bixbyite In2O3 (space group Ia-3), zirconium–vacancy defect pair (Zr_In–Vac_In), charge -1, spin 1/2, on the In site with 6 O at a mean 2.18 Å and the In site with 6 O at a mean 2.19 Å, about C1 symmetry, nucleus: In with 6 O at 2.06 to 2.30 Å, 2.3 Å from the atom with the most spin
functional: HSE
remark: this charge is never the stable one
e²Qq/h of ¹¹⁵In: 119 MHz
asymmetry parameter of the electric-field-gradient (EFG) tensor: 0.68
spin-up minus spin-down electron count in the atom's Voronoi cell: -0.006 electrons
atomic s spin population ρs (PAW sphere): -0.006 electrons
net p-electron spin within the atom's projector augmented-wave sphere: -0.006 electrons
d-orbital spin population in the atom's PAW sphere: 0.002 electrons